Calculated properties

## monoclinic CoNiGeSi (P2_1), +1.2% [100] uniaxial strain
PET-OMat-S (machine-learned potential) results
strain energy: 0.807 meV per atom
uniaxial stress (tension positive): 1.769 GPa

## trigonal Ga2Al3BAs6 (P3m1), [11-20]–[1-100] shear strain: +0.75%
GFN1-xTB (tight binding) results
strain energy: 0.098 meV per atom
shear component of the stress tensor: 0.212 GPa

## GeSiO4 (Cc), -2.4% biaxial strain in the (001) plane
PBE results
strain energy: 4.643 meV per atom
average in-plane normal stress (+ tensile, − compressive): -1.676 GPa

## trigonal CoPdNi (P3m1), -2% equibiaxial strain in (11-20)
SevenNet-0 (machine-learned potential) results
strain energy: 10.17 meV per atom
average in-plane normal stress (+ tensile, − compressive): -6.396 GPa